First-principles data

Crystal, Space group, Functional, Remark, E_form [eV/atom]
Ti2TaMoRh2, P4mm, vdW-DF3-opt1, -, -0.40
AuNi2In2, I4mm, DFT (LDA), doubtful: it includes the strain energy of another functional's geometry, 0.04
Fe2Rh5Cu, I4/mmm, MACE-MPA-0 (machine-learned potential), -, -0.01
Ca2Ta2O7, C2/m, MACE-MPA-0 (machine-learned potential), -, -3.22
C30H36Br2N2S4, P-1, rVV10, -, -0.12
Cs2Cd2PBi, P4mm, DFT (LDA), -, -0.35
LuAu2O4, I41/a, N12, doubtful: it includes the strain energy of another functional's geometry, -1.20
WTe2F, R-3m, DFT-HSE06, doubtful: it includes the strain energy of another functional's geometry, -0.19
BaPbCoGe2, I4mm, optB88-vdW, -, -0.30
In2GaAs3, P-4m2, DFT (LDA), doubtful: it includes the strain energy of another functional's geometry, -0.22
Na4GaI5, C2/m, OFR2, doubtful: it includes the strain energy of another functional's geometry, -1.27
TaO, P4/nmm, DFT-PBEsol, -, -1.75